First-principles data

compound & symmetry & theory & result & experiment \\
\hline
Rb2Cd2F4BrCl & I4mm & DFT-r2SCAN & crystal density 4.123 g/cm3; mean nearest-neighbour (NN) spacing 2.403 Å; unit cell dimension a 6.005 Å; lattice parameter c 13.11 Å; average nearest-neighbor distance for chlorine atoms 2.486 Å; average nearest-neighbor distance for bromine atoms 2.584 Å & - \\
MgScHf & I4mm & DFT-r2SCAN & crystal density 5.982 g/cm3; mean nearest-neighbour (NN) spacing 3.118 Å; unit cell dimension a 3.221 Å; lattice parameter c 13.25 Å; mean distance d$_{avg}$ of the 12 nearest atoms from the Hf site 3.163 Å & - \\
Cu$_{2}$Pt & No. 63 & DFT-r2SCAN & crystal density 13.82 g/cm3; mean nearest-neighbour (NN) spacing 2.592 Å; unit cell dimension a 7.889 Å; lattice constant b 4.516 Å; lattice parameter c 4.346 Å; mean distance d$_{avg}$ of the 12 nearest atoms from the Pt site 2.638 Å & - \\
beta-diniobium carbide & - & DFT-r2SCAN & crystal density 7.795 g/cm3; mean nearest-neighbour (NN) spacing 2.188 Å; unit cell dimension a 5.432 Å; lattice parameter c 4.948 Å; mean distance d$_{avg}$ of the 3 nearest atoms from the Nb site 2.194 Å & a = 5.417, c = 4.972 Å (hexagonal); Nb2C (hexagonal): density 7.8 g/cm³ (298 K) \\